First-principles data

When C12H16O5 [P-1, no. 2] is calculated with r2SCAN+rVV10 shifted to the HSE06 gap, the refractive index extrapolated to infinite wavelength is 1.66, the optical dielectric constant is 2.77, the n at 589 nm is 1.69, the optical birefringence (λ → ∞) is 0.203, the Δn at 589 nm is 0.224 and the Abbe no. is 36.